DFT results

CaZnO2 (space group Cmcm, No. 63); r2SCAN; hole effective mass mh* harmonically averaged over directions 1.229 m0